First-principles data

| Formula | Symmetry | System | Method | Remark | Result |
|---|---|---|---|---|---|
| Zn2TaN3 | Cmc21 | N vacancy, site 8b at 0.16 0.17 0.38 | DD-RSH-CAM | - | transition level above valence band (+3/+2) 0.27 eV; transition level below conduction band (+3/+2) 3.78 eV; transition level above valence band (+2/+1) 0.96 eV; transition level below conduction band (+2/+1) 3.08 eV; transition level above valence band (+1/0) 2.88 eV; transition level below conduction band (+1/0) 1.17 eV |
| kusachiite (Bi2CuO4) | - | O hopping between interstitial positions, ion charge: -2, path: the easiest | r²SCAN on a learned potential's paths | - | migration barrier 1.00 eV |
| Hf2Ti3N4(0001) slab | P-3m1, trigonal | Ti-terminated, with N and Hf beneath | r²SCAN | - | work function 4.71 eV |
| cubic antiperovskite K3OI | - | K_i | r²SCAN+rVV10 with HSE06 band edges | - | transition level above valence band (+1/0) 2.30 eV; transition level below conduction band (+1/0) 0.08 eV |
| hexagonal La2O3 | - | C_La | HSE06 | C_La can rearrange into a lower defect; shallow levels aren't counted | highest stable charge 4 e |
| β-Cs2SO4 | - | F_O, 4c site (0.44, 0.25, 0.59), most favorable growth conditions for this defect | r²SCAN with HSE06 band edges | - | formation energy with Fermi level in mid gap 0.98 eV |
| AgGaTeSe | Cc, monoclinic | V_Se | DD-RSH-CAM | - | transition level above valence band (+2/0) 0.47 eV; transition level below conduction band (+2/0) 1.17 eV; transition level above valence band (0/-1) 0.90 eV; transition level below conduction band (0/-1) 0.74 eV; transition level above valence band (-1/-2) 1.32 eV; transition level below conduction band (-1/-2) 0.32 eV |
| La[B(OH)4](SO4)·H2O | P-1 | - | r²SCAN+rVV10 | - | exfoliation energy 41.5 meV/Å²; exfoliation energy 49 meV/atom; exfoliation energy without relaxing the layer 69.3 meV/Å²; layer ionisation energy 6.92 eV; layer electron affinity 1.28 eV |
| BaZnP2O7(001) slab | P-1, triclinic | BaO-terminated, with 2 O beneath | r²SCAN | - | outer atoms move out from slab middle (O) 0.13 Å; outer atoms move out from slab middle (Ba) -0.48 Å |
| HfO2 | Pca2_1, orthorhombic | Al_Hf–Y_Hf center | PBE0 | the host may rearrange around Al_Hf–Y_Hf(+1); the host may rearrange around Al_Hf(+1) | binding energy (positive if they attract) (Al_Hf(+1) + Y_Hf(0) → Al_Hf–Y_Hf(+1)) 1.37 eV |
| In3GaN4 | Cm, monoclinic | H_i | DD-RSH-CAM | - | transition level above valence band (+1/0) 0.98 eV; transition level below conduction band (+1/0) 0.00 eV |
| K2Zn(H2P2O7)2·2H2O | P-1 | Cl on O's site, site 2i at 0.05 0.21 0.77, in the growth that favours it most | r²SCAN with HSE06 band edges | - | formation energy with Fermi level in mid gap 1.50 eV |
| BiTa7O19 | P-6c2 | O vacancy, site 4h at 1/3 2/3 0.17 | r²SCAN with HSE06 band edges | further charges may be stable | emission width at 300 K (hole capture at charge +1) 0.68 eV |
| B2 NiGa(110) slab | Pm-3m, cubic | NiGa-terminated, with NiGa beneath | r²SCAN | - | work function 4.83 eV |
| scheelite-type KTcO4 | I4_1/a, tetragonal | H_i | r²SCAN with HSE06 band edges | - | emission width at 300 K (hole capture at charge 0) 0.64 eV |
| SrNb2O6 | P2_1/c, monoclinic | neutral V_Nb, Wyckoff position 4e at (0.48, 0.03, 0.36), Nb-rich limit | r²SCAN | - | formation energy 13.99 eV |
| Cu2Cd0.5Zn0.5GeSe4 | I-42m, tetragonal | chemically disordered alloy | r²SCAN | - | formation energy -0.42 eV/atom |
| La3Sn7(151) slab | Cmmm, orthorhombic | LaSn-terminated, with 2 Sn, LaSn and 2 Sn beneath | r²SCAN | - | tensile surface stress averaged over directions 0.4 N/m |
| Ca2SiB2O7 | P-42_1m, tetragonal | V_B, under the most favorable growth conditions for the defect | r²SCAN with HSE06 band edges | further charges may be stable | formation energy with Fermi level in mid gap 1.68 eV |
| CaLaCo4B4 | P4/mmm, tetragonal | dilute Ti impurity | r²SCAN | it replaces Ca; with a chemical potential of -0.37 eV for the replaced atom | heat of solution from its element 0.82 eV |
| Cu4Ti7S16(0001) slab | R3m, rhombohedral | Cu-terminated, with Cu, 4 S, 3 Ti, 4 S and Ti beneath | r²SCAN | - | work function 4.26 eV |
| monoclinic ZrO2 | - | C_O–Si_Zr center | PBE0 | - | binding energy (positive if they attract) (C_O(+3) + Si_Zr(0) → C_O–Si_Zr(+3)) 2.80 eV; binding energy (positive if they attract) (C_O(+2) + Si_Zr(0) → C_O–Si_Zr(+2)) 3.05 eV; binding energy (positive if they attract) (C_O(-2) + Si_Zr(0) → C_O–Si_Zr(-2)) 0.98 eV |
| Rb4Th2(P2Se6)3 | P-1 | Se vacancy, site 2i at 0.27 0.03 0.98 | DD-RSH-CAM | From another starting structure this defect rearranged the whole cell, so a lower form exists, its energies are upper limits, and its levels may be wrong | transition level above valence band (+1/0) 0.45 eV; transition level below conduction band (+1/0) 2.35 eV |
| zircon-type ZrSiO4 | - | V_Si | r²SCAN with HSE06 band edges | - | unpaired electrons (charge +2) 0.00; unpaired electrons (charge +1) 1; unpaired electrons (charge 0) 0.00; unpaired electrons (charge -1) 1; unpaired electrons (charge -2) 0.00; unpaired electrons (charge -4) 0.00 |
| Nb2P4O15 | P2_1, monoclinic | H_i | r²SCAN with HSE06 band edges | - | zero phonon line (hole capture at charge 0) 4.35 eV; relaxation energy (hole capture at charge 0) 0.59 eV; mean phonon energy (hole capture at charge 0) 111 meV; lower bound on the Huang Rhys factor (hole capture at charge 0) 5.3; classical barrier to nonradiative capture (hole capture at charge 0) 6.05 eV; emission peak if radiative (hole capture at charge 0) 3.77 eV |
| UH2Br | R-3m, rhombohedral | - | r²SCAN+rVV10 | - | theoretical band gap 0.39 eV |
| La4MnOS6(11-20) slab | P6_3mc, hexagonal | S-terminated, with LaS and La2MnOS2 beneath, from the bulk band edges | r²SCAN | - | ionization energy 6.10 eV |
| Na3AgO2 | Ibam, orthorhombic | Na_Ag, under the most favorable growth conditions for the defect | r²SCAN with HSE06 band edges | - | formation energy with Fermi level at valence band top (charge 0) 0.31 eV |
| TbAuGe(10-12) slab | P6_3mc, hexagonal | terminated by a half layer of Au, with Ge and 2 Tb beneath and, on the other side, terminated by a half layer of Au, with Ge beneath | r²SCAN | - | mean surface energy 1.21 J/m²; mean tensile surface stress averaged over directions 0.8 N/m |
| SrAg2Ge2(001) slab | I4/mmm, tetragonal | Ge-terminated, with Sr beneath | r²SCAN | - | work function 4.61 eV |
| TiMn2 Laves phase(10-10) slab | - | Mn-terminated, with 2 Ti beneath | r²SCAN | - | work function 4.07 eV |
| CaCu3Co4O12(211) slab | Im-3, cubic | O-terminated, with O beneath | r²SCAN+U | - | mean surface energy 1.41 J/m²; mean tensile surface stress averaged over directions -0.3 N/m |